compound & space group & functional & result \\
\hline
beta-chromium arsenate & - & r2SCAN+U & hole mass (along c) 2.8 m_e; hole mass (along b) 7.1 m_e; hole mass (along a) 7.2 m_e \\
RbNaYF$_{5}$ & C2/c, #15 & DFT-r2SCAN & hole mass (along b) 15 m_e; hole mass (at 7° from a) 25 m_e \\
Pb$_{3}$(BO$_{3}$)$_{2}$ & C2/m, #12 & r2SCAN+rVV10 & hole mass (at 5° from c) 0.59 m_e; hole mass (along b) 1.7 m_e; hole mass (at 5° from the normal to the bc plane) 4.3 m_e \\
C$_{18}$H$_{14}$Cl$_{4}$N$_{2}$O$_{6}$ & P$\bar{1}$, #2 & r2SCAN+rVV10 & hole mass (at 6° from a) 2.2 m_e; hole mass (at 17° from [1−11]) 8.0 m_e \\
Sr2ZnBiN & P21/m & r2SCAN+rVV10 & hole mass (along b) 0.055 m_e; hole mass (at 5° from c) 0.88 m_e; hole mass (at 5° from the normal to the bc plane) 1.2 m_e \\
Fe$_{3}$O$_{2}$(BO$_{3}$) & P2/m, #10 & r2SCAN+U & hole mass (along a) 2.9 m_e \\
C12H14N2O2 & P-1 & r2SCAN+rVV10 & hole mass (along a) 2.1 m_e \\
C$_{15}$H$_{13}$NO$_{7}$S & P$\bar{1}$, #2 & r2SCAN+rVV10 & hole mass (at 10° from a) 3.3 m_e; hole mass (at 6° from [01−1]) 7.2 m_e; hole mass (at 15° from [1−1−1]) 38 m_e \\